DFT results

B4 Nb3 Rh2 (Immm) by r²SCAN => bulk modulus K 273 GPa
N1 Sb3 Th1 (P2$_1$/m) by r2SCAN+rVV10 => shear modulus of elasticity 31 GPa, Young's modulus E 81 GPa
Hf4Ta4Si9As3SeS3 (P4mm) by r²SCAN => enthalpy of formation -0.85 eV atom⁻¹
monoclinic double perovskite Sr$_2$CaMoO$_6$, (010) surface by r2SCAN+rVV10 => surface energy γ 1.25 J m⁻²